We ran SevenNet-l3i5 (machine-learned potential) on Dy2CF2 in P-3m1, No. 164 and found that its bulk modulus B_0 is 110 GPa.